Calculated properties

Mn6Fe3CoNi2 in Cm by PBEsol → density of states within about 0.4 eV of the Fermi energy 1.357 states/eV per atom, spin polarisation near the Fermi level 0.24 %, largest on-site spin moment 0.606 Bohr magnetons, excess enthalpy over a mechanical mixture of Cm Mn2FeNi and Cm Mn2FeCo 0.543 meV per atom